We ran PBE0-D3(BJ)/SMD//B3LYP-D4 on SiGe cluster model Si(GeH3)2(OH)-H undergoing Si-H oxidation by aqueous HO2⁻ (3 further explicit waters, etchant at 1 mol/L, multistep oxidation) (remark: this method missed its lab check) and found that its Gibbs free energy barrier at 25 °C (largest rise from the reactants or any preceding minimum) is 56.5 kJ mol⁻¹ and its log10 of the Eyring rate constant per bond (s⁻¹) at 25 °C and 1 M etchant is 2.9. When the H3PO4-assisted Si(NH2)3-NHSiF3 + H2O reaction (aqueous Si–N cleavage, silicon nitride cluster model) (3 further explicit waters, etchant at 1 mol/L, associative path) is calculated with ωB97M-V/SMD//B3LYP-D4 (remark: this method missed its lab check; probably overstates the barrier, as another protonated group would leave first; ωB97M-V's Si-N barriers are far below those from measured etch rates), the Gibbs free energy of activation ΔG‡ at 25 °C for the greatest climb from the reactants or any previously reached minimum (whether or not on the path) is 117.9 kJ mol⁻¹ and the log10 of the Eyring rate constant per bond (s⁻¹) at 25 °C and 1 M etchant is -7.9.